Simulation summary

formula  space group  theory  EFG Vzz (Pt) [×10²¹ V/m²]  ηQ(Pt)
Ca3Pt2Zn4  C2/m, no. 12  r²SCAN  -16.8  0.40
Ti2Fe2RhPtGa2  P-4m2, no. 115  r²SCAN  3.49  0.57
CmPt2Sn  P63/mmc, no. 194  r²SCAN  -3.80  0.05
LaPd10Pt2  Fmmm, no. 69  r²SCAN  5.19  0.35